Computed values

At the r²SCAN level, the 2H-gallium(III) antimonide (11-20) surface (film 10.7 angstroms in thickness) shows a specific surface energy of 0.49 J/m2.

According to GGA-PBEsol, the (110) surface of ThCl4 (space group I41/amd) (11.9 Å film) has a specific surface energy of 0.28 J/m2.

According to GGA-PBE, the GaInAs2 (100) surface (space group Pmn21) (film 6.2 angstroms in thickness) (remark: doubtful: it includes the strain energy of another functional's geometry) has a specific surface energy of 0.54 J/m2.

According to GGA-PBEsol, the (110) surface plane of Ta (elemental tantalum) (space group Im-3m) (film 16.3 angstroms in thickness) has a specific surface energy of 2.61 J/m2. Experimentally, Ta (bcc, Im-3m) has a mean surface energy of 2.9 J/m² (best value, extrapolated to 0 K).

At the PET-OMat-S (machine-learned potential) level, the PbSn2SeTe2 (11-20) surface (space group P3m1) (film 6.6 angstroms in thickness) shows a specific surface energy of 0.34 J/m2.

According to GGA-PBE, the Zn3Hg2S4Se (11-20) surface (space group R3m) (film 4.0 angstroms in thickness) (remark: doubtful: it includes the strain energy of another functional's geometry) has a specific surface energy of 0.25 J/m2.

At the r²SCAN level, the wurtzite cadmium(II) telluride (11-20) surface (space group P63mc) (film 11.5 angstroms in thickness) shows a specific surface energy of 0.24 J/m2.

According to PBE+D3(BJ), the GeSiCSn (11-20) surface (space group P3m1) (film 7.5 angstroms in thickness) (remark: doubtful: it includes the strain energy of another functional's geometry) has a specific surface energy of 1.01 J/m2.

According to SevenNet-0 (machine-learned potential), the YSc2N3 (10-10) surface (space group P-3m1) (film 8.5 angstroms in thickness) has a specific surface energy of 2.45 J/m2.

According to LDA, the (0001) surface of Lu (space group P63/mmc) (16.1 Å film) (remark: doubtful: it includes the strain energy of another functional's geometry) has a specific surface energy of 1.34 J/m2.

At the PET-MAD-S 1.6 (machine-learned potential) level, the SnGaTe2 (110) surface (space group P4/mmm) (film 12.2 angstroms in thickness) shows a specific surface energy of 0.19 J/m2.

According to MACE-MPA-0 (machine-learned potential), the NiTiGe2 (100) surface (space group Pmn21) (film 7.7 angstroms in thickness) has a specific surface energy of 1.24 J/m2.

According to PET-OMat-S (machine-learned potential), the Cr2NCl (11-20) surface (space group P3m1) (film 6.3 angstroms in thickness) has a specific surface energy of 0.63 J/m2.

According to SevenNet-0+D3(BJ) (machine-learned potential), the GaTlZnO4 (11-20) surface (space group R3m) (film 8.5 angstroms in thickness) has a specific surface energy of 1.01 J/m2.

According to GGA-PBE, the Mg2Sb3 (11-20) surface (space group P-3m1) (film 7.2 angstroms in thickness) has a specific surface energy of 0.37 J/m2.

At the r²SCAN+rVV10 level, the Al2ScInO6 (010) surface (space group P21/c) (film 5.1 angstroms in thickness) shows a specific surface energy of 1.26 J/m2.